DFT results

At the MACE-MPA-0 (machine-learned potential) level, a neutral P vacancy in In2AlPAs2 (Cm) (36-atom cell, from the pure elements) shows a formation enthalpy of 2.33 eV.
At the optB88-vdW level, ZrHf₃O₈ (I4̄2m) (remark: doubtful) shows a hole eff. mass (directional harmonic avg.) of 1.221 mₑ.